First-principles data

At the BEEF-vdW level, TlSe-type GaInSe2 (ε = +2.4% along [110], all other strain components zero) shows a strain-induced change in total energy of 1.541 meV atom⁻¹ and a uniaxial stress (tension positive) of 0.806 GPa.